YMoSe3 [P3m1, #156] was studied in DFT-HSE06, where its total magnetic moment per atom equals 0.39 μ_B/atom. SrCo2P2 [I4/mmm, #139] was studied in DFT-PBE, where its total magnetic moment per atom equals 0.14 μ_B/atom. Pb2TiRuO6 [Pmm2, #25] (on the lattice of Ba2TiRuO6) was studied in DFT-PBEsol (remark: doubtful), where its total magnetic moment per atom equals 0.07 μ_B/atom. Within DFT-PBEsol, Fe6PtNi [P4/mmm, #123] (-1.5% biaxial strain in the (110) plane) is found to have a total magnetic moment per atom of 2.11 μ_B/atom. Within DFT-PBE, Fe7Ge4 [P-6m2, #187] (-1% biaxial strain in the (11-20) plane) is found to have a total magnetic moment per atom of 1.17 μ_B/atom. Within DFT-PBEsol, TbRhSi3 [I4mm] is found to have a total magnetic moment per atom of 1.16 μ_B/atom. Co2Cu2Al [Imm2] (-0.5% uniaxial strain along [100]) was studied in WC, where its total magnetic moment per atom equals 0.51 μ_B/atom. MnCoPd2 [Pmmm, #47] was studied in revPBE, where its total magnetic moment per atom equals 1.59 μ_B/atom. Within DFT-PBE, LaRh3Co3Sn4 [P-6m2, #187] is found to have a total magnetic moment per atom of 0.00 μ_B/atom. Within AM05, Co5Pd [Amm2, #38] (+3% biaxial strain in the (001) plane) is found to have a total magnetic moment per atom of 1.47 μ_B/atom. Within DFT-PBE, Fe2PtPd [P4/mmm, #123] is found to have a total magnetic moment per atom of 1.64 μ_B/atom. In the lab, Co (Fm-3m) shows a saturation moment per atom of 1.75 μB (fcc). Co [Fm-3m, #225] was studied in DFT-PBE, where its total magnetic moment per atom equals 1.66 μ_B/atom.